First-principles data

Ba2BiTaO6 (P4/mmm) / PBEsol / volumetric mass density 8.079 g/cm^3 / nearest-neighbor distance averaged over all atoms 2.246 Å / lattice parameter a 4.268 Å / unit cell dimension c 8.581 Å / average Bi-site bond length (6 nearest neighbors) 2.212 Å
HfSi5N8 (R-3m) / PBEsol / volumetric mass density 5.580 g/cm^3 / nearest-neighbor distance averaged over all atoms 1.842 Å / lattice parameter a 5.635 Å / unit cell dimension c 13.99 Å / average Hf-site bond length (6 nearest neighbors) 2.075 Å